Computed values

1. Ga₃Al₂P₅ (I4̄m2, no. 119), same cell size and shape as Ga₃Al₂As₅: DFT (LDA) theoretical lowest direct bandgap 0.881 eV
2. ZnSnO2 (P4mm), at 1.5 GPa: rev-vdW-DF2 volume strain εV -6.472 %
3. HgZn₃S₄ (P4̄m2, no. 115), (001)-plane biaxial strain: +2.4%: GW (G0W0@PBE) theoretical lowest direct bandgap 1.989 eV
4. GaY₃N₄ (P4̄3m, no. 215): GW (G0W0@PBE) theoretical lowest direct bandgap 1.114 eV